## C3H10N9NaO5 (Pc)
r²SCAN+rVV10 results
closest O–H contact distance: 0.97 Å
closest N–H contact distance: 1.04 Å
closest C–N contact distance: 1.29 Å
minimum N–N interatomic distance: 1.30 Å
closest Na–O contact distance: 2.30 Å

## calcium selenide CaSe (R3m)
r²SCAN+rVV10 results
closest Ca–Se contact distance: 2.93 Å

## Pd$_2$GeSb (P2$_1$/c)
DFT-r2SCAN results
closest Pd–Ge contact distance: 2.50 Å
closest Pd–Sb contact distance: 2.71 Å

## MgGeSiO$_5$ (C2/c)
DFT-r2SCAN results
closest Si–O contact distance: 1.63 Å
closest Ge–O contact distance: 1.80 Å
closest Mg–O contact distance: 1.94 Å